Simulation summary

When a neutral P-on-As antisite in Nb2AsP (Imm2) (under +2% of biaxial strain in the (001) plane ({001} on the underlying tetragonal axes), 36-atom cell) is calculated with r²SCAN, the density of states within about 0.4 eV of the Fermi energy is 0.255 states/eV per atom. We ran GGA-PBE on CdSnP2 (cadmium tin phosphide) (R3m) (remark: doubtful: it includes the strain energy of another functional's geometry) and found that its formation enthalpy is -0.04 eV/atom. Experimentally, CdSnP2 (I-42d) has a formation enthalpy of -0.233 eV/atom.